{"formula": "Cs3TlF6", "sg": "Fm-3m", "xc": "HSE06 hybrid DFT", "theoretical band gap [eV]": 5.56}
{"formula": "L12 CuAu3", "xc": "r2SCAN meta-GGA", "density [g/cm³]": 16.78, "energy above competing phases [meV/atom]": 16, "states at Fermi level [per eV per atom]": 0.25}
{"formula": "CsFeGeO4", "sg": "C2", "xc": "r2SCAN meta-GGA", "volume [Å³/atom]": 18.2}
{"formula": "elpasolite K2NaScF6", "xc": "HSE06 hybrid DFT", "magnetic moment [μB/atom]": 0.00}